Task: estimate the transition-state theory on PBE0-D3(BJ) result for the gas-phase reaction GeH3I → GeH2 + HI (remark: not checked against measurements; the saddle lies below the separated products).
Answer: base-10 logarithm of the high-pressure limiting rate constant (in s⁻¹) at 200 °C -8.6, base-10 logarithm of the high-pressure limiting rate constant (in s⁻¹) at 300 °C -4.2 and base-10 logarithm of the high-pressure limiting rate constant (in s⁻¹) at 400 °C -1.4

Q: What does transition-state theory on r²SCAN-D4//PBE0-D3(BJ) give for the gas-phase reaction In(vinyl)Cl2 → InHCl2 + C2H2 (remark: not checked against measurements)?
A: The base-10 logarithm of the high-pressure limiting rate constant (in s⁻¹) at 200 °C is -14.5, the base-10 logarithm of the high-pressure limiting rate constant (in s⁻¹) at 300 °C is -9.6 and the base-10 logarithm of the high-pressure limiting rate constant (in s⁻¹) at 400 °C is -6.1.

Q: What does transition-state theory on ωB97M-V//PBE0-D3(BJ) give for the gas-phase reaction SiH3(NiPr2) → SiH2 + HNiPr2 (remark: not checked against measurements)?
A: The base-10 logarithm of the high-pressure limiting rate constant (in s⁻¹) at 200 °C is -17.5, the base-10 logarithm of the high-pressure limiting rate constant (in s⁻¹) at 300 °C is -12.1 and the base-10 logarithm of the high-pressure limiting rate constant (in s⁻¹) at 400 °C is -8.3.

Q: What does transition-state theory on r²SCAN-D4//PBE0-D3(BJ) give for the gas-phase reaction GaCl2(NiPr2) → GaHCl2 + iPrN=CMe2 (remark: not checked against measurements)?
A: The base-10 logarithm of the high-pressure limiting rate constant (in s⁻¹) at 200 °C is -1.6, the base-10 logarithm of the high-pressure limiting rate constant (in s⁻¹) at 300 °C is 1.0 and the base-10 logarithm of the high-pressure limiting rate constant (in s⁻¹) at 400 °C is 2.9.

Task: estimate the transition-state theory on r²SCAN-D4//PBE0-D3(BJ) result for the gas-phase reaction VO(OiPr)3 → VO(OH)(OiPr)2 + propene (remark: not checked against measurements).
Answer: base-10 logarithm of the high-pressure limiting rate constant (in s⁻¹) at 200 °C -9.8, base-10 logarithm of the high-pressure limiting rate constant (in s⁻¹) at 300 °C -5.5 and base-10 logarithm of the high-pressure limiting rate constant (in s⁻¹) at 400 °C -2.5

Q: What does transition-state theory on r²SCAN-D4//ωB97M-V give for the gas-phase reaction MoO(OiPr)4 → Mo(O)H(OiPr)3 + Me2CO (remark: not checked against measurements)?
A: The base-10 logarithm of the high-pressure limiting rate constant (in s⁻¹) at 200 °C is -4.3, the base-10 logarithm of the high-pressure limiting rate constant (in s⁻¹) at 300 °C is -1.1 and the base-10 logarithm of the high-pressure limiting rate constant (in s⁻¹) at 400 °C is 1.1.

Q: What does transition-state theory on ωB97M(2)//PBE0-D3(BJ) give for the gas-phase reaction SiH3(SMe) → SiH2 + MeSH (remark: not checked against measurements; the saddle lies below the separated products)?
A: The base-10 logarithm of the high-pressure limiting rate constant (in s⁻¹) at 200 °C is -15.2, the base-10 logarithm of the high-pressure limiting rate constant (in s⁻¹) at 300 °C is -10.1 and the base-10 logarithm of the high-pressure limiting rate constant (in s⁻¹) at 400 °C is -6.6.

Q: What does transition-state theory on ωB97M(2)//PBE0-D3(BJ) give for the gas-phase reaction Lu(NEtMe)3 → LuH(NEtMe)2 + MeN=CHMe (remark: not checked against measurements; the saddle lies below the separated products)?
A: The base-10 logarithm of the high-pressure limiting rate constant (in s⁻¹) at 200 °C is 0.6, the base-10 logarithm of the high-pressure limiting rate constant (in s⁻¹) at 300 °C is 4.1 and the base-10 logarithm of the high-pressure limiting rate constant (in s⁻¹) at 400 °C is 6.6.

Q: What does transition-state theory on r²SCAN-D4//PBE0-D3(BJ) give for the gas-phase reaction TiHCl3 → TiCl2 + HCl (remark: not checked against measurements; the saddle lies below the separated products; the program warned about an electronic state; the products need a change of spin)?
A: The base-10 logarithm of the high-pressure limiting rate constant (in s⁻¹) at 200 °C is -11.9, the base-10 logarithm of the high-pressure limiting rate constant (in s⁻¹) at 300 °C is -7.4 and the base-10 logarithm of the high-pressure limiting rate constant (in s⁻¹) at 400 °C is -4.2.

Task: estimate the transition-state theory on ωB97M(2)//ωB97M-V result for the gas-phase reaction GeH3(nPr) → GeH4 + propene (remark: not checked against measurements).
Answer: base-10 logarithm of the high-pressure limiting rate constant (in s⁻¹) at 200 °C -24.8, base-10 logarithm of the high-pressure limiting rate constant (in s⁻¹) at 300 °C -18.1 and base-10 logarithm of the high-pressure limiting rate constant (in s⁻¹) at 400 °C -13.4

Q: What does transition-state theory on ωB97M(2)//PBE0-D3(BJ) give for the gas-phase reaction Li(OiPr) → Li(OH) + propene (remark: not checked against measurements)?
A: The base-10 logarithm of the high-pressure limiting rate constant (in s⁻¹) at 200 °C is -14.0, the base-10 logarithm of the high-pressure limiting rate constant (in s⁻¹) at 300 °C is -9.2 and the base-10 logarithm of the high-pressure limiting rate constant (in s⁻¹) at 400 °C is -5.8.

Q: What does transition-state theory on PBE0-D3(BJ) give for the gas-phase reaction Ti(NMe2)(OMe)3 → TiH(OMe)3 + MeN=CH2 (remark: not checked against measurements; the saddle lies below the separated products)?
A: The base-10 logarithm of the high-pressure limiting rate constant (in s⁻¹) at 200 °C is -9.3, the base-10 logarithm of the high-pressure limiting rate constant (in s⁻¹) at 300 °C is -5.4 and the base-10 logarithm of the high-pressure limiting rate constant (in s⁻¹) at 400 °C is -2.6.

Q: What does transition-state theory on r²SCAN-D4//PBE0-D3(BJ) give for the gas-phase reaction SiH3Et → SiH2 + C2H6 (remark: not checked against measurements)?
A: The base-10 logarithm of the high-pressure limiting rate constant (in s⁻¹) at 200 °C is -16.4, the base-10 logarithm of the high-pressure limiting rate constant (in s⁻¹) at 300 °C is -11.1 and the base-10 logarithm of the high-pressure limiting rate constant (in s⁻¹) at 400 °C is -7.4.

Q: What does transition-state theory on ωB97M-V//PBE0-D3(BJ) give for the gas-phase reaction Hf(nBu)(NMe2)3 → HfH(NMe2)3 + C4H8 (C4H8: 1-butene) (remark: not checked against measurements)?
A: The base-10 logarithm of the high-pressure limiting rate constant (in s⁻¹) at 200 °C is -2.0, the base-10 logarithm of the high-pressure limiting rate constant (in s⁻¹) at 300 °C is 0.6 and the base-10 logarithm of the high-pressure limiting rate constant (in s⁻¹) at 400 °C is 2.4.

Q: What does transition-state theory on CCSD(T)//PBE0-D3(BJ) give for the gas-phase reaction BH2(NHMe) → BH + MeNH2 (remark: not checked against measurements; the saddle lies below the separated products)?
A: The base-10 logarithm of the high-pressure limiting rate constant (in s⁻¹) at 200 °C is -36.1, the base-10 logarithm of the high-pressure limiting rate constant (in s⁻¹) at 300 °C is -27.2 and the base-10 logarithm of the high-pressure limiting rate constant (in s⁻¹) at 400 °C is -21.1.

Task: estimate the transition-state theory on CCSD(T)//PBE0-D3(BJ) result for the gas-phase reaction ZnH(NEt2) → Zn + HNEt2 (remark: not checked against measurements).
Answer: base-10 logarithm of the high-pressure limiting rate constant (in s⁻¹) at 200 °C -13.5, base-10 logarithm of the high-pressure limiting rate constant (in s⁻¹) at 300 °C -8.8 and base-10 logarithm of the high-pressure limiting rate constant (in s⁻¹) at 400 °C -5.4

Task: estimate the transition-state theory on ωB97M(2)//PBE0-D3(BJ) result for the gas-phase reaction La(NEtMe)3 → LaH(NEtMe)2 + MeN=CHMe (remark: not checked against measurements; the saddle lies below the separated products).
Answer: base-10 logarithm of the high-pressure limiting rate constant (in s⁻¹) at 200 °C 0.8, base-10 logarithm of the high-pressure limiting rate constant (in s⁻¹) at 300 °C 4.2 and base-10 logarithm of the high-pressure limiting rate constant (in s⁻¹) at 400 °C 6.1

Task: estimate the transition-state theory on r²SCAN-D4//PBE0-D3(BJ) result for the gas-phase reaction In(OEt) → In(OH) + C2H4 (remark: not checked against measurements).
Answer: base-10 logarithm of the high-pressure limiting rate constant (in s⁻¹) at 200 °C -14.0, base-10 logarithm of the high-pressure limiting rate constant (in s⁻¹) at 300 °C -9.1 and base-10 logarithm of the high-pressure limiting rate constant (in s⁻¹) at 400 °C -5.7

Q: What does transition-state theory on ωB97M-V//PBE0-D3(BJ) give for the gas-phase reaction Ti(NMe2)3(NiPr2) → Ti(NHiPr)(NMe2)3 + propene (remark: not checked against measurements)?
A: The base-10 logarithm of the high-pressure limiting rate constant (in s⁻¹) at 200 °C is -18.4, the base-10 logarithm of the high-pressure limiting rate constant (in s⁻¹) at 300 °C is -12.8 and the base-10 logarithm of the high-pressure limiting rate constant (in s⁻¹) at 400 °C is -9.0.

Task: estimate the transition-state theory on r²SCAN-D4//PBE0-D3(BJ) result for the gas-phase reaction SnH3(NMe2) → SnH2 + HNMe2 (remark: not checked against measurements).
Answer: base-10 logarithm of the high-pressure limiting rate constant (in s⁻¹) at 200 °C -4.8, base-10 logarithm of the high-pressure limiting rate constant (in s⁻¹) at 300 °C -1.6 and base-10 logarithm of the high-pressure limiting rate constant (in s⁻¹) at 400 °C 0.6

Q: What does transition-state theory on r²SCAN-D4//PBE0-D3(BJ) give for the gas-phase reaction V(OMe)4 → VH(OMe)3 + HCHO (remark: not checked against measurements; the saddle lies below the separated products)?
A: The base-10 logarithm of the high-pressure limiting rate constant (in s⁻¹) at 200 °C is -11.6, the base-10 logarithm of the high-pressure limiting rate constant (in s⁻¹) at 300 °C is -7.1 and the base-10 logarithm of the high-pressure limiting rate constant (in s⁻¹) at 400 °C is -4.0.

Task: estimate the transition-state theory on PBE0-D3(BJ) result for the gas-phase reaction InH2(NHtBu) → InH2(NH2) + Me2C=CH2 (remark: not checked against measurements).
Answer: base-10 logarithm of the high-pressure limiting rate constant (in s⁻¹) at 200 °C -16.1, base-10 logarithm of the high-pressure limiting rate constant (in s⁻¹) at 300 °C -10.9 and base-10 logarithm of the high-pressure limiting rate constant (in s⁻¹) at 400 °C -7.2

Q: What does transition-state theory on PBE0-D3(BJ) give for the gas-phase reaction Sb(NiPr2)3 → Sb(NHiPr)(NiPr2)2 + propene (remark: not checked against measurements)?
A: The base-10 logarithm of the high-pressure limiting rate constant (in s⁻¹) at 200 °C is -15.8, the base-10 logarithm of the high-pressure limiting rate constant (in s⁻¹) at 300 °C is -10.7 and the base-10 logarithm of the high-pressure limiting rate constant (in s⁻¹) at 400 °C is -7.1.

Q: What does transition-state theory on ωB97M-V//PBE0-D3(BJ) give for the gas-phase reaction SnH3(OMe) → SnH4 + HCHO (remark: not checked against measurements)?
A: The base-10 logarithm of the high-pressure limiting rate constant (in s⁻¹) at 200 °C is -12.5, the base-10 logarithm of the high-pressure limiting rate constant (in s⁻¹) at 300 °C is -8.0 and the base-10 logarithm of the high-pressure limiting rate constant (in s⁻¹) at 400 °C is -4.9.

Q: What does transition-state theory on r²SCAN-D4//PBE0-D3(BJ) give for the gas-phase reaction Hf(OMe)3(OiPr) → HfH(OMe)3 + Me2CO (remark: not checked against measurements; the saddle lies below the separated products)?
A: The base-10 logarithm of the high-pressure limiting rate constant (in s⁻¹) at 200 °C is -6.8, the base-10 logarithm of the high-pressure limiting rate constant (in s⁻¹) at 300 °C is -3.3 and the base-10 logarithm of the high-pressure limiting rate constant (in s⁻¹) at 400 °C is -0.8.

Q: What does transition-state theory on r²SCAN-D4//ωB97M-V give for the gas-phase reaction Mo(O)HF2 → MoOF + HF (remark: not checked against measurements; the saddle lies below the separated products; the products need a change of spin)?
A: The base-10 logarithm of the high-pressure limiting rate constant (in s⁻¹) at 200 °C is -12.3, the base-10 logarithm of the high-pressure limiting rate constant (in s⁻¹) at 300 °C is -7.8 and the base-10 logarithm of the high-pressure limiting rate constant (in s⁻¹) at 400 °C is -4.6.

Task: estimate the transition-state theory on r²SCAN-D4//PBE0-D3(BJ) result for the gas-phase reaction BCl2(O2CH) → BHCl2 + CO2 (remark: not checked against measurements).
Answer: base-10 logarithm of the high-pressure limiting rate constant (in s⁻¹) at 200 °C -4.3, base-10 logarithm of the high-pressure limiting rate constant (in s⁻¹) at 300 °C -1.3 and base-10 logarithm of the high-pressure limiting rate constant (in s⁻¹) at 400 °C 0.8

Q: What does transition-state theory on CCSD(T)//PBE0-D3(BJ) give for the gas-phase reaction AlH2(OEt) → AlH2(OH) + C2H4 (remark: not checked against measurements)?
A: The base-10 logarithm of the high-pressure limiting rate constant (in s⁻¹) at 200 °C is -16.9, the base-10 logarithm of the high-pressure limiting rate constant (in s⁻¹) at 300 °C is -11.6 and the base-10 logarithm of the high-pressure limiting rate constant (in s⁻¹) at 400 °C is -7.8.

Task: estimate the transition-state theory on ωB97M(2)//ωB97M-V result for the gas-phase reaction Ca(OiPr)2 → CaH(OiPr) + Me2CO (remark: not checked against measurements; the saddle lies below the separated products).
Answer: base-10 logarithm of the high-pressure limiting rate constant (in s⁻¹) at 200 °C -4.0, base-10 logarithm of the high-pressure limiting rate constant (in s⁻¹) at 300 °C 0.1 and base-10 logarithm of the high-pressure limiting rate constant (in s⁻¹) at 400 °C 2.9

Task: estimate the transition-state theory on ωB97M(2)//PBE0-D3(BJ) result for the gas-phase reaction SbH2(vinyl) → SbH3 + C2H2 (remark: not checked against measurements).
Answer: base-10 logarithm of the high-pressure limiting rate constant (in s⁻¹) at 200 °C -21.5, base-10 logarithm of the high-pressure limiting rate constant (in s⁻¹) at 300 °C -15.3 and base-10 logarithm of the high-pressure limiting rate constant (in s⁻¹) at 400 °C -10.8

Task: estimate the transition-state theory on CCSD(T)//PBE0-D3(BJ) result for the gas-phase reaction In(NMe2)3 → InH(NMe2)2 + MeN=CH2 (remark: not checked against measurements).
Answer: base-10 logarithm of the high-pressure limiting rate constant (in s⁻¹) at 200 °C -5.0, base-10 logarithm of the high-pressure limiting rate constant (in s⁻¹) at 300 °C -1.7 and base-10 logarithm of the high-pressure limiting rate constant (in s⁻¹) at 400 °C 0.5

Task: estimate the transition-state theory on r²SCAN-D4//PBE0-D3(BJ) result for the gas-phase reaction SnH3Et → SnH2 + C2H6 (remark: not checked against measurements).
Answer: base-10 logarithm of the high-pressure limiting rate constant (in s⁻¹) at 200 °C -8.6, base-10 logarithm of the high-pressure limiting rate constant (in s⁻¹) at 300 °C -4.7 and base-10 logarithm of the high-pressure limiting rate constant (in s⁻¹) at 400 °C -2.0